Simulation summary

1. hydrogen-doped TiO2 in the anatase (I41/amd) structure (H on 3.12% of O sites, 1.8×10²¹ H atoms per cm³), neutral dopants arranged periodically, fixed undoped r2SCAN cell, without spin-orbit interaction: TASK on r2SCAN geometries (remark: not checked against measurements) electron–dopant scattering potential (rms matrix element × cell volume) for states 0.66 Å⁻¹ apart and 0.12 eV from the band edge 10 eV Å³
2. reaction step from Al(CH3)3F* and PtF5* to Al(CH3)2F* and Pt(CH3)F5* on the Pt(111) facet: harmonic transition-state theory on optB88-vdW//rev-vdW-DF2 (remark: the same calculation in rev-vdW-DF2 missed its lab check on barriers; a bond is so stretched that an adsorbate may be little more than its pieces; a lower minimum lies just before the saddle; only an estimate, as no saddle converged) 200 °C forward rate constant per site at unit coverages, log10(k/s⁻¹) 1.4, 300 °C forward rate constant per site at unit coverages, log10(k/s⁻¹) 3.3, 400 °C forward rate constant per site at unit coverages, log10(k/s⁻¹) 4.6